Calculated properties

* Sc6IrAs2 (P-62m): r²SCAN volume 20.2 Å3/atom
* KTlCu2Cl4 (I222): MACE-MPA-0 (machine-learned potential) volume 29.5 Å3/atom
* In2SeS (P1): HSE06+D3 (remark: doubtful: it relaxed to a cell whose proportions differ from the given one's by over 8%) volume 26.8 Å3/atom
* Pt8Ag3PdGe4 (Cm): PET-OMAD-S (machine-learned potential) volume 15.4 Å3/atom
* Hf2Zr4CoIn2 (Amm2): GGA-PBEsol volume 20.5 Å3/atom
* AgCuAu2Sn2 (Immm): rev-vdW-DF2 (remark: doubtful: it relaxed to a cell whose proportions differ from the given one's by over 8%) volume 20.1 Å3/atom
* AgCu5 (Cmmm): SevenNet-l3i5 (machine-learned potential) volume 12.9 Å3/atom
* La2YSc (R3m): SevenNet-0 (machine-learned potential) volume 33.0 Å3/atom
* SnCd3S4 (I-42m): HSE volume 27.5 Å3/atom
* CsRbBi2S4 (C2): GGA-PBEsol volume 34.6 Å3/atom
* Rb2TlFeO4 (I-4): HSE (remark: not the ground state) volume 18.9 Å3/atom
* PdCu4Zn5 (P4/mmm): r²SCAN volume 12.7 Å3/atom